Calculated properties

DFT-r2SCAN predicts that a neutral O-site vacancy in CuCrO₄ (cupric chromate) in Cmcm (O-rich) has a formation energy of 2.34 eV.
r2SCAN+rVV10 predicts that a neutral Sn vacancy in SnIrTe in P21/c (Sn-rich) has a formation energy of 4.16 eV.
DFT-HSE06 predicts that a neutral O-site vacancy in Zn₂In₂O₅ in R3m (O-rich) has a formation energy of 1.81 eV.
r2SCAN+U gives a neutral Ni-site vacancy in Ba₃NiO₄ in R3̄ (Ni-rich) a formation energy of 3.13 eV.
DFT-r2SCAN predicts that a neutral O-site vacancy in IrMo₂O₆ in P4₂/mnm (O-rich) has a formation energy of 3.94 eV.
DFT-r2SCAN predicts that a neutral Cu-site vacancy in Na₂BaCuGaSi₃ in Pmn2₁ (Cu-rich) has a formation energy of 1.14 eV.
DFT-r2SCAN predicts that a neutral N-site vacancy in InNbBO₃N in P3 (N-rich) has a formation energy of 8.38 eV.
DFT-r2SCAN predicts that a neutral Sn vacancy in LaSn2Se2I3 in Cmcm (Sn-rich) has a formation energy of 2.22 eV.
r2SCAN+rVV10 gives a neutral Ag-site vacancy in Ba₂AgBi in Fm3̄m (Ag-rich) a formation energy of 0.01 eV.
DFT-r2SCAN predicts that a neutral Pd vacancy in HfTaPd6 in P63/mmc (Pd-rich) has a formation energy of 2.30 eV.
r2SCAN+U predicts that a neutral O-site vacancy in Na₆BaHf₂Ti₆O₂₀ in R3̄ (O-rich) has a formation energy of 5.55 eV.
DFT-r2SCAN gives a neutral Ni-site vacancy in W₃Ni₄Pd₄ in C2/m (Ni-rich) a formation energy of 1.94 eV.